Formula & Symmetry & Functional & Cell volume per atom [A^3/atom] \\
\hline
rhombohedral Ge1 Si3 & No. 166 & DFT (PBEsol) & 20.7 \\